Computed values

Within r²SCAN+rVV10, AuGdKSe3 (Cmcm, No. 63) is found to have a net magnetic moment of 1.09 μB per atom.
Pd5IrTi6 (Immm, No. 71) was studied in r2SCAN, where its volume equals 15.3 Å³ per atom.
Within r2SCAN, ordered Mg0.25Zn0.75S (I-42m, No. 121) is found to have an electrons per atom (filled shells, Zn 3d) of 10, a band centre from the valence band top (filled shells, Zn 3d) of -5.88 eV, an electrons per atom (filled shells, S 3p) of 5.3 and a band centre from the valence band top (filled shells, S 3p) of -2.22 eV.
Within r²SCAN+rVV10, BiPbTlCl6 (P-31c, No. 163) is found to have an energy above hull of 60 meV/atom, a cohesive energy of 3.03 eV/atom, a density of 4.62 g/cm³ and a formation energy with spin-orbit coupling of -1.163 eV/atom.
Within r²SCAN+rVV10, Zn2PbK2S4 (C2/m, No. 12) is found to have a field gradient Vzz (K) of -0.34 ×10²¹ V/m², a field gradient's asymmetry (K) of 0.22, a quadrupole coupling size (K) of 0.490 MHz, a highest NQR line (K) of 0.247 MHz, a field gradient Vzz (Pb) of 30.6 ×10²¹ V/m² and a field gradient's asymmetry (Pb) of 0.05.
CuCsPS4 (I4/mcm, No. 140) was studied in r²SCAN+rVV10, where its net magnetic moment equals 0.00 μB per atom.
ordered In0.5Al0.5 (P21/m, No. 11) was studied in r2SCAN, where its unscreened plasma energy of free electrons equals 10.40 eV, its least unscreened plasma energy over polarisations equals 9.90 eV, its lowest plasmon equals 12.57 eV, its plasmonic quality −ε1/ε2 at 633 nm equals 2.5, its sunlight absorbed by an opaque piece equals 9 % and its daylight through a 10 nm film equals 10 %.
SrYCoO4 (P1) was studied in r²SCAN+U, where its mean Bader charge (Sr) equals 1.58 e, its mean Bader charge (Y) equals 2.21 e, its mean Bader charge (Co) equals 1.49 e and its mean Bader charge (O) equals -1.32 e.
Within r²SCAN+rVV10, C12H14Br2I4N2Pb (P21/c, No. 14) is found to have a gap slope with pressure of -42.7 meV/GPa, a calculated gap slope with log volume of 0.49 eV, a calculated least direct gap slope with log volume of 0.48 eV and a hydrostatic bulk modulus of 11.5 GPa.
Within r2SCAN, Ca(BF4)F (C2/c) is found to have an electron density of states mass of 0.66 m_e, an effective density of conduction states at 300 K of 1.4e+19 per cm³, a distance to the next conduction band of 1.28 eV, a hole mass of 17 m_e, a hole density of states mass of 35 m_e and an effective density of valence states at 300 K of 5.1e+21 per cm³.
CuZrMg14 (Amm2, No. 38) was studied in r2SCAN, where its mean Bader charge (Mg) equals 0.59 e, its mean Bader charge (Zr) equals -3.72 e and its mean Bader charge (Cu) equals -3.61 e.
Zn4AuZr (P6/mmm, No. 191) was studied in r2SCAN, where its calculated band gap with spin-orbit coupling equals 0.00 eV.
Ni9Mg2Ce (R-3m, No. 166) was studied in r²SCAN with spin–orbit coupling, where its orbital moments (spins along c, Ce) equals -0.143 μB and its orbital moments (spins along a, Ce) equals -0.135 μB.
Pt3Ni (Pmmm, No. 47) was studied in r2SCAN, where its calculated band gap equals 0.00 eV.
Within r²SCAN shifted to the HSE06 gap, Ta4CeO12 (I4/mmm, No. 139) is found to have a refractive index at 589 nm (across c) of 2.24 and a refractive index at 589 nm (along c) of 2.43.
SnRh5 (Cmmm, No. 65) was studied in r2SCAN, where its electrons per atom (filled shells, Rh 4d) equals 8.2, its band centre from the Fermi level (filled shells, Rh 4d) equals -2.77 eV, its electrons per atom (filled shells, Sn 5s) equals 1.3, its band centre from the Fermi level (filled shells, Sn 5s) equals -8.67 eV, its electrons per atom (filled shells, Sn 5p) equals 2.6 and its band centre from the Fermi level (filled shells, Sn 5p) equals -4.44 eV.